First-principles data

| crystal | space group | method | remark | result |
|---|---|---|---|---|
| BaGa2GeO6 | C2/c | r²SCAN | - | volume 15.3 Å³/atom |
| AgCrP2O7 | P2_1/c | r2SCAN+U | - | energy above hull 0.0 meV/atom; density 4.32 g/cm³ |
| MgFe2Al9 | P6/mmm | r²SCAN | - | largest spin moment within a sphere 1.04 μB |
| Cs3Ce2TbS6 | C2/m | HSE | 4f levels left out | computed least direct gap 2.86 eV |
| InTeI | P2_1/c | r2SCAN+rVV10 | - | elastic constant (C46) -5.0 GPa |
| AcPtAl2Ge | I4mm | r²SCAN | - | unscreened plasma energy of free electrons 3.85 eV; least unscreened plasma energy over polarisations 3.42 eV; lowest plasmon 14.21 eV; sunlight absorbed by an opaque piece 45 %; daylight through a 10 nm film 21 %; width of hyperbolic range 0.00 eV |
| C4H16Mo4N2O14 | P-1 | r2SCAN+U+rVV10 | - | mean Bader charge (N) -1.12 e; mean Bader charge (H) 0.26 e; mean Bader charge (Mo) 2.84 e; mean Bader charge (C) 0.25 e; mean Bader charge (O) -1.03 e |
| Hf6ZnSb2 | P-62m | r²SCAN | - | electrons per atom (filled shells, Sb 5p) 3.6; band centre from the Fermi level (filled shells, Sb 5p) -3.93 eV |
| ZrMnIr2 | P4/mmm | r²SCAN | - | mean Bader basin volume (Zr) 11.6 Å³; mean Bader basin volume (Mn) 10.8 Å³; mean Bader basin volume (Ir) 20.4 Å³ |
| Ti4Nb4Al | Fmmm | r²SCAN | - | resistivity times mean free path along worst axis 31.1 ×10⁻¹⁶ Ω m² |
| LaZnGa4 | Cmcm | r²SCAN | - | resistivity times mean free path along worst axis 16.2 ×10⁻¹⁶ Ω m² |
| CaRh3As2 | C2/m | r²SCAN | - | resistivity times mean free path along worst axis 94.7 ×10⁻¹⁶ Ω m² |
| HfPd8In2 | C2/m | r²SCAN | - | electrons per atom (filled shells, In 5p) 2.0; band centre from the Fermi level (filled shells, In 5p) -3.65 eV |
| MgBe2TeO6 | C2/c | r²SCAN | - | nearest neighbours (Be–O) 1.62 Å; nearest neighbours (Te–O) 1.88 Å; nearest neighbours (Mg–O) 1.99 Å |
| Fe(BC4N4)2·2H2O | I-42d | r2SCAN+rVV10 | - | field gradient Vzz (O) -13.7 ×10²¹ V/m²; field gradient's asymmetry (O) 0.60; quadrupole coupling size (O) 8.51 MHz; highest NQR line (O) 2.40 MHz; field gradient Vzz (H) 3.29 ×10²¹ V/m²; field gradient's asymmetry (H) 0.15 |
| BaPd2Ga2Al | Cmcm | r²SCAN | - | nearest neighbours (Pd–Ga) 2.56 Å; nearest neighbours (Pd–Al) 2.58 Å; nearest neighbours (Ba–Al) 3.42 Å |
| MgMn2WO6 | P2_1/c | r2SCAN+U | - | electron mass (at 20° from a) 1.3 m_e; electron mass (at 20° from the normal to the ab plane) 1.9 m_e; electron mass (along b) 2.5 m_e |
| Hg2SiF6 | P-1 | r2SCAN+rVV10 | - | field gradient Vzz (Si) 2.15 ×10²¹ V/m²; field gradient's asymmetry (Si) 0.50 |
| LaMgPd6 | P4/mmm | r²SCAN | - | resistivity times mean free path along worst axis 15.0 ×10⁻¹⁶ Ω m² |
| Cu2AgZn | Cmcm | r²SCAN | - | mean interband ε2 from 800 to 2500 nm 20 |
| Na3SrB5O10 | P-1 | r²SCAN | - | field gradient Vzz (Sr) 4.02 ×10²¹ V/m²; field gradient's asymmetry (Sr) 0.82; quadrupole coupling size (Sr) 29.6 MHz; highest NQR line (Sr) 4.65 MHz |
| Ac3PdO6 | P-1 | r²SCAN | - | computed band gap 0.15 eV |
| ordered Cs1.5K0.5Po | P-4m2 | r2SCAN+rVV10 shifted to the HSE06 gap | - | computed onset above band gap 0.48 eV; onset of direct absorption at 10 per μm 3.14 eV; direct absorption at 589 nm 0.00 per μm; efficiency of an ideal solar cell 0.5 μm thick by direct absorption 9.4 % |
| Y2Cu2SnGe | P3m1 | r²SCAN | - | states at the Fermi level 0.12 per eV per atom |
| ScAg5Zn2 | Amm2 | r²SCAN | - | absorption of a small sphere in water (400 to 700 nm) 18 μm²/μm³; absorption of a small sphere in water (700 to 1350 nm) 4.3 μm²/μm³ |
| RbLuBeSe3 | Cmcm | r2SCAN+rVV10 shifted to the HSE06 gap | - | onset of direct absorption at 1 per μm 3.11 eV; computed onset above band gap 0.15 eV; onset of direct absorption at 10 per μm 3.87 eV; direct absorption at 589 nm 0.00 per μm; efficiency of an ideal solar cell 0.5 μm thick by direct absorption 3.1 % |
| GaRh5S8 | F-43m | r²SCAN | - | permittivity at 633 nm (ε1) 8.4; permittivity at 633 nm (ε2) 17 |
| KTl2BSe3 | P21/m | r2SCAN+rVV10 | - | computed band gap 1.27 eV |
| H2SeO3 | P2_12_12_1 | r2SCAN+rVV10 | - | electron density of states mass 2.5 m_e; effective density of conduction states at 300 K 9.8e+19 per cm³; distance to the next conduction band 0.00 eV; hole mass 3.1 m_e; hole density of states mass 5.3 m_e; effective density of valence states at 300 K 3.1e+20 per cm³ |
| ordered HfGa0.5Al1.5 | R-3m | r²SCAN | - | mean interband ε2 from 800 to 2500 nm 37 |
| Sc4NiAu3 | P4/mmm | r²SCAN | - | reflectance (450 nm) 31 %; reflectance (550 nm) 32 %; reflectance (633 nm) 41 %; reflectance (650 nm) 44 % |
| NbNiAl2 | P4/mmm | r²SCAN | - | bulk modulus 164 GPa |